DFT results

ωB97M-V/SMD//B3LYP-D4 gives aqueous-phase rupture of the Si–O linkage by the HF2⁻ ion in a silylated oxide or low-permittivity film modeled as the cluster Si(OH)3-OSi(CH3)3 (1 M etchant, 3 more waters treated explicitly, associative channel) (remark: this method missed its lab check) a ΔG of the reactant complex vs. separated reactants (25 °C) of 7.9 kJ/mol, a Gibbs free energy difference ΔG at 25 °C of transition state 1 (Si-F formation accompanied by H transfer) with respect to the sum of the isolated reactants of 83.4 kJ/mol, a Gibbs free energy of the intermediate (adduct) relative to the separated reactants at 25 °C of 42.8 kJ/mol and a ΔG(separated reactants → product complex) at 25 °C of 10.7 kJ/mol.
ωB97M-V/SMD//B3LYP-D4 predicts that Si–C bond scission by water in the low-k SiOCH cluster model Si(OH)3–CH3 under aqueous conditions (dissociative pathway, +6 explicit H2O, plain water) (remark: this method missed its lab check) has a ΔG of the reactant complex vs. separated reactants (25 °C) of 9.7 kJ/mol, a Gibbs energy of the first transition state relative to the separated reactants (Si-C breaks and 3 H transfers, 25 °C) of 197.7 kJ/mol, a Gibbs free energy of the intermediate (bond cleaved, nothing in its place) relative to the separated reactants at 25 °C of 117.9 kJ/mol and a ΔG(separated reactants → product complex) at 25 °C of -76.6 kJ/mol.
LC-ωPBE-D3(BJ)/SMD//B3LYP-D4 predicts that the aqueous cleavage of the Ge-Si bond of Ge(SiH3)2(OH)-SiH3 (a cluster model of SiGe) by HF2⁻ with NH4⁺ (3 further explicit waters, etchant at 1 mol/L, its parts already together, direct path with no adduct) (remark: this method missed its lab check) has a ΔG of the reactant complex vs. separated reactants (25 °C) of 18.0 kJ/mol, a free energy at 25 °C of the bond-cleaved intermediate with a new group on the centre, relative to the isolated reactants of 170.4 kJ/mol and a ΔG(separated reactants → product complex) at 25 °C of 5.1 kJ/mol.
PBE0-D3(BJ)/SMD//B3LYP-D4 predicts that the aqueous cleavage of the Si-H bond of Si-H at a corner of a ten-atom cage cut from silicon and capped with H, as on a (111) face (a cluster model of silicon) by OH⁻ with N(CH3)4⁺ (microsolvated by 3 additional H2O, c(preassociated etchant) = 1 mol/L, associative path) (remark: this method missed its lab check) has a ΔG of the reactant complex vs. separated reactants (25 °C) of 23.6 kJ/mol, a Gibbs free energy of the first transition state (Si-O bond formation) relative to the separated reactants at 25 °C of 54.9 kJ/mol, a free energy of intermediate 1 (adduct) at 25 °C with respect to the separated reactants of 24.1 kJ/mol, a ΔG‡(TS2) with respect to the separated reactants for Si–H bond scission at 25 °C of 67.1 kJ/mol, a ΔG(separated reactants → Int2) at 25 °C, with the bond cleaved and a new substituent on the central atom of 48.7 kJ/mol and a ΔG(separated reactants → product complex) at 25 °C of -58.2 kJ/mol.